Calculated properties

Formula  Symmetry  System  Method  QTAIM charge of the Cl atom with the defect in the +1 charge state [e]  QTAIM charge of the Cl atom with the defect in the -1 charge state [e]
zinc-blende AlP  F-43m  interstitial Cl  DFT (r2SCAN)  -0.75  -1.04